Computed values

We ran r²SCAN+rVV10 on OsSe$_2$Cl$_{12}$ in Fdd2 and found that its energy above hull (E$_{hull}$) is 0.0 meV/atom, its E$_{coh}$ per atom is 2.56 eV per atom, its D$_{calc}$ is 3.42 g/cm3 and its formation enthalpy with spin-orbit coupling is -0.583 eV per atom.